When InGaPAs (P3m1) (-0.8% biaxial strain in the (0001) plane) is calculated with GFN1-xTB (tight binding), the energy difference ΔE with respect to the unstrained lattice is 1.222 meV per atom and the avg. in-plane stress (+ = tension) is -0.991 GPa.
We ran PBEsol on Al1 Cu1 (#123) (+1.5% biaxial strain in the (001) plane) (remark: doubtful) and found that its energy difference ΔE with respect to the unstrained lattice is 2.664 meV per atom.
We ran AM05 on Ag1 H8 Li3 N4 (#82) (+1.5% biaxial strain in the (001) plane) and found that its energy difference ΔE with respect to the unstrained lattice is 0.535 meV per atom and its avg. in-plane stress (+ = tension) is 0.620 GPa.
We ran SevenNet-0 (machine-learned potential) on Chevrel-phase Mo6SnS8 (+0.8% biaxial strain in the (10-10) plane) and found that its energy difference ΔE with respect to the unstrained lattice is 0.752 meV per atom and its avg. in-plane stress (+ = tension) is 0.800 GPa.
We ran PBEsol on Al1 As1 Bi1 In1 (#25) (-3% biaxial strain in the (100) plane, other dimensions held) and found that its energy difference ΔE with respect to the unstrained lattice is 21.09 meV per atom and its avg. in-plane stress (+ = tension) is -3.994 GPa.
When WRuIr2O8 (Cmmm) (-1% biaxial strain in the (100) plane) is calculated with MACE-MPA-0 (machine-learned potential), the energy difference ΔE with respect to the unstrained lattice is 3.555 meV per atom and the avg. in-plane stress (+ = tension) is -5.069 GPa.
We ran PBE on ordered Hf0.25Zr0.25Ti0.5O2 (#12) (-2.25% uniaxial strain along [001]) and found that its energy difference ΔE with respect to the unstrained lattice is 2.723 meV per atom and its uniaxial stress (tension positive) is -3.128 GPa.
When ordered MoS1.75Se0.25 (#8) (-0.8% biaxial strain in the (100) plane) is calculated with PBE+D3(BJ), the energy difference ΔE with respect to the unstrained lattice is 2.151 meV per atom and the avg. in-plane stress (+ = tension) is -2.247 GPa.
When B2 NiMn (#221) (+2% biaxial strain in the (001) plane) is calculated with PBEsol (remark: doubtful), the energy difference ΔE with respect to the unstrained lattice is 3.067 meV per atom.
We ran SevenNet-l3i5+D3(BJ) (machine-learned potential) on Al2 La1 O6 Y1 (#155) (+0.5% uniaxial strain along [0001]) and found that its energy difference ΔE with respect to the unstrained lattice is 0.268 meV per atom and its uniaxial stress (tension positive) is 1.607 GPa.
When Ag1 Cu2 Sn1 (#38) (+2% biaxial strain in the (100) plane) is calculated with SevenNet-0 (machine-learned potential), the energy difference ΔE with respect to the unstrained lattice is 2.327 meV per atom and the avg. in-plane stress (+ = tension) is 1.100 GPa.
We ran GFN1-xTB (tight binding) on Ge1 N4 Si2 (#11) (+1.6% uniaxial strain along [010]) and found that its energy difference ΔE with respect to the unstrained lattice is 2.718 meV per atom and its uniaxial stress (tension positive) is 4.642 GPa.
We ran PBE on Al4 N5 Y1 (#166) (+2% biaxial strain in the (10-10) plane) and found that its energy difference ΔE with respect to the unstrained lattice is 10.70 meV per atom and its avg. in-plane stress (+ = tension) is 8.658 GPa.
We ran PET-OMat-S (machine-learned potential) on ordered W0.75Mo0.25Ge0.25Si1.75 (#44) (+2.4% biaxial strain in the (001) plane, other dimensions held) and found that its energy difference ΔE with respect to the unstrained lattice is 22.61 meV per atom and its avg. in-plane stress (+ = tension) is 10.38 GPa.
We ran revPBE+D3(BJ) on a sheet of ZnCl2 (+2% biaxial strain in its plane) and found that its energy difference ΔE with respect to the unstrained lattice is 4.547 meV per atom and its average in-plane stress (tensile positive) is 1.097 N/m.
We ran PBE on Al4P2AsSb (Pmm2) (+1.5% uniaxial strain along [100]) and found that its energy difference ΔE with respect to the unstrained lattice is 1.672 meV per atom and its uniaxial stress (tension positive) is 1.530 GPa.
When ordered GaTe0.5Se0.5 (#164) (-1% biaxial strain in the (0001) plane) is calculated with MACE-MPA-0+D3(BJ) (machine-learned potential), the energy difference ΔE with respect to the unstrained lattice is 1.418 meV per atom and the avg. in-plane stress (+ = tension) is -0.854 GPa.
We ran PBEsol on a sheet of BiSbS3 (+0.8% biaxial strain in its plane) and found that its energy difference ΔE with respect to the unstrained lattice is 0.928 meV per atom and its average in-plane stress (tensile positive) is 0.762 N/m.
When ordered PbHf0.5Zr0.5O3 (#160) (+2.4% biaxial strain in the (11-20) plane, other dimensions held) is calculated with SevenNet-l3i5+D3(BJ) (machine-learned potential), the energy difference ΔE with respect to the unstrained lattice is 14.01 meV per atom and the avg. in-plane stress (+ = tension) is 5.924 GPa.
We ran PBEsol on a sheet of GeSe (+3% biaxial strain in its plane) and found that its energy difference ΔE with respect to the unstrained lattice is 14.04 meV per atom and its average in-plane stress (tensile positive) is 1.695 N/m.
We ran PET-MAD-S 1.6+D3(BJ) (machine-learned potential) on NaH4N3C3O4 (P-1) (+2% uniaxial strain along [001], other dimensions held) and found that its energy difference ΔE with respect to the unstrained lattice is 1.226 meV per atom and its uniaxial stress (tension positive) is 1.931 GPa.
We ran PET-OMat-S+D3(BJ) (machine-learned potential) on 2H-WSSe (#186) (+1% biaxial strain in the (0001) plane) and found that its energy difference ΔE with respect to the unstrained lattice is 2.868 meV per atom and its avg. in-plane stress (+ = tension) is 2.426 GPa.
When ordered In0.5Ga0.5N (#31) (-2% uniaxial strain along [010]) is calculated with GFN1-xTB (tight binding), the energy difference ΔE with respect to the unstrained lattice is 2.016 meV per atom and the uniaxial stress (tension positive) is -2.167 GPa.
We ran LDA on aluminum phosphate (#4) (-1.5% biaxial strain in the (010) plane) and found that its energy difference ΔE with respect to the unstrained lattice is 1.140 meV per atom and its avg. in-plane stress (+ = tension) is -0.987 GPa.
We ran PET-OMAD-S (machine-learned potential) on lutetium tantalate (#13) (-1.5% biaxial strain in the (001) plane) and found that its energy difference ΔE with respect to the unstrained lattice is 3.085 meV per atom and its avg. in-plane stress (+ = tension) is -2.832 GPa.
When Ca1 F4 Pb1 (#166) (+2% biaxial strain in the (0001) plane, other dimensions held) is calculated with PET-MAD-S 1.6 (machine-learned potential), the energy difference ΔE with respect to the unstrained lattice is 6.323 meV per atom and the avg. in-plane stress (+ = tension) is 3.139 GPa.
We ran Tersoff (force field) on Ge1 Si5 (#51) (-2.4% uniaxial strain along [010]) and found that its energy difference ΔE with respect to the unstrained lattice is 5.161 meV per atom and its uniaxial stress (tension positive) is -3.307 GPa.
We ran PBEsol on niobium phosphide (#109) (+2.25% biaxial strain in the (001) plane) and found that its energy difference ΔE with respect to the unstrained lattice is 18.04 meV per atom and its avg. in-plane stress (+ = tension) is 8.472 GPa.
When Co4 Ti1 W1 (#216) (+2.25% biaxial strain in the (111) plane) is calculated with MACE-MPA-0 (machine-learned potential), the energy difference ΔE with respect to the unstrained lattice is 12.26 meV per atom and the avg. in-plane stress (+ = tension) is 6.860 GPa.
When ZrSiO4 (I41/amd) (+0.5% biaxial strain in the (100) plane) is calculated with rigid-ion Morse (force field), the energy difference ΔE with respect to the unstrained lattice is 0.955 meV per atom and the avg. in-plane stress (+ = tension) is 2.769 GPa.
When Al2 Ga1 Sb3 (#156) (+2.4% biaxial strain in the (10-10) plane, other dimensions held) is calculated with PBEsol, the energy difference ΔE with respect to the unstrained lattice is 12.53 meV per atom and the avg. in-plane stress (+ = tension) is 2.765 GPa.
We ran PET-OMAD-S (machine-learned potential) on C1 Ge4 Si5 (#119) (-1% biaxial strain in the (001) plane) and found that its energy difference ΔE with respect to the unstrained lattice is 1.884 meV per atom and its avg. in-plane stress (+ = tension) is -1.652 GPa.